Calculated properties

Q: What does PBEsol+U give for spinel MnFe2O4 (space group Fd-3m) (remark: on the crystal relaxed again in that, with a U of 3.5 eV on Fe and 3.9 eV on Mn)?
A: The ε_inf is 6.67.